First-principles data

1. clean Ru(0001) compared with amorphous HfO<sub>2</sub> with an OH density of 6.7 nm⁻², initial uptake of HfI4 after the inhibitor acetylacetone (enol) (100 Pa; a layer with a one-molecule gap in each cell wherever it stays), p<sub>precursor</sub> = 10 Pa: transition-state theory on optB88-vdW//r2SCAN+rVV10 (no better than guessing on published processes) (remark: r2SCAN+rVV10 missed its lab check on sticking probabilities; first steps on ideal surfaces, not a film's selectivity; one patch of a glass that a learned potential made; this approach missed its lab check on selectivity; uptake on HfO2 is rough; uptake on Ru(0001) may be too high) log10(R_Ru(0001)/R_HfO<sub>2</sub>) for uptake at 250 °C 3.6, log10(R_Ru(0001)/R_HfO<sub>2</sub>) for uptake at 350 °C 3.9